chrysene (C₁₈H₁₂) by r2SCAN+D3(BJ) → directional harmonic mean hole mass ⟨1/mh*⟩⁻¹ 1.888 mₑ